Calculated properties

Crystal  Case  Method  Remark  Quadrupole coupling C_Q of ¹⁷O [MHz]  Field-gradient asymmetry η
a-InGaZnO4 at a low density of 5.24 g/cm³  O atom (bonded to 2 In and 1 Ga; 3.68 Å from the defect) at an O vacancy (charge +2; the missing O was bonded to 1 In, 1 Ga and 1 Zn; nearest metals In at 2.6 Å, Zn at 2.9 Å and Zn at 3.4 Å)  r²SCAN  such values missed their lab check; a learned potential made the glass; includes a lasting rearrangement of the glass  4.69  0.54